DFT results

Compound	System	Theory	Remark	Result
perovskite BaTiO3 with 4 Ba replaced by Nd and 4 Ti by Al in a supercell of 8 formula units	one quasi-random supercell, relaxed to zero stress, SG Cc	r2SCAN+rVV10	not checked against measurements; 4f levels left out	O character of the VBM 0.96; titanium character of the conduction-band-edge states 0.89; oxygen character of the conduction-band-edge states 0.08
anatase TiO2 with 1 Be for Ti and 1 W for Ti in 16 formula units	lowest arrangement found, stress-free, space group P1	r2SCAN+rVV10	not checked against measurements	O character of the VBM 0.97; titanium character of the conduction-band-edge states 0.80; tungsten character of the conduction-band-edge states 0.14; oxygen character of the conduction-band-edge states 0.06
rutile TiO2 with 1 Ti replaced by Gd and 1 interstitial hydrogen in a supercell of 16 formula units	lowest-energy configuration found, zero stress, space group P1	r2SCAN+rVV10	not checked against measurements; the rutile cell can't hold a distortion that may lower it; 4f levels left out	O character of the VBM 0.98; titanium character of the conduction-band-edge states 0.95; oxygen character of the conduction-band-edge states 0.05